{"formula": "AgZnGaS3", "sg": "Cm", "case": "(010) surface", "xc": "r2SCAN+rVV10", "electron affinity χ from a semilocal functional [eV]": 4.32, "ionization potential (semilocal DFT) [eV]": 5.64}
{"formula": "monoclinic bismuth tungstate", "sg": "C2/m, no. 12", "case": "(20-1) slab", "xc": "r2SCAN+rVV10", "electron affinity χ from a semilocal functional [eV]": 4.44, "ionization potential (semilocal DFT) [eV]": 6.87}
{"formula": "ZrSnO4", "sg": "Cmmm", "case": "(100) surface", "xc": "r2SCAN+rVV10", "electron affinity χ from a semilocal functional [eV]": 4.91, "ionization potential (semilocal DFT) [eV]": 7.76}
{"formula": "Tl3(CO3)F", "sg": "P63/m", "case": "(10-11) surface", "xc": "r2SCAN+rVV10", "electron affinity χ from a semilocal functional [eV]": 2.76, "ionization potential (semilocal DFT) [eV]": 5.62}
{"formula": "1T-hafnium diselenide", "sg": "P-3m1, no. 164", "case": "(0001) slab", "xc": "r2SCAN+rVV10", "electron affinity χ from a semilocal functional [eV]": 5.09, "ionization potential (semilocal DFT) [eV]": 5.74}
{"formula": "monoclinic ditellurium pentoxide", "sg": "P21, no. 4", "case": "(001) slab", "xc": "r2SCAN+rVV10", "electron affinity χ from a semilocal functional [eV]": 4.99, "ionization potential (semilocal DFT) [eV]": 7.62}
{"formula": "weberite-type Tb3NbO7", "case": "(011) slab", "xc": "r2SCAN", "remark": "4f levels left out", "electron affinity χ from a semilocal functional [eV]": 3.11, "ionization potential (semilocal DFT) [eV]": 6.40}
{"formula": "monoclinic barium azide", "sg": "P21/m, no. 11", "case": "(001) slab", "xc": "r2SCAN+rVV10", "electron affinity χ from a semilocal functional [eV]": 2.01, "ionization potential (semilocal DFT) [eV]": 6.23}
{"formula": "alpha-Ga4GeO8", "sg": "C2/m, no. 12", "case": "(20-1) slab", "xc": "r2SCAN+rVV10", "electron affinity χ from a semilocal functional [eV]": 6.12, "ionization potential (semilocal DFT) [eV]": 9.21}
{"formula": "orthorhombic cadmium stannate", "sg": "Pbam, no. 55", "case": "(010) slab", "xc": "r2SCAN+rVV10", "electron affinity χ from a semilocal functional [eV]": 5.17, "ionization potential (semilocal DFT) [eV]": 6.30}
{"formula": "tetragonal K2MgGeTe4", "sg": "I-42m, no. 121", "case": "(110) slab", "xc": "r2SCAN+rVV10", "remark": "about 2.2 eV more on a face of like energy", "electron affinity χ from a semilocal functional [eV]": 2.67, "ionization potential (semilocal DFT) [eV]": 3.47}
{"formula": "orthorhombic NaGaSe2", "sg": "Pna21, no. 33", "case": "(010) slab", "xc": "r2SCAN", "electron affinity χ from a semilocal functional [eV]": 3.32, "ionization potential (semilocal DFT) [eV]": 5.81}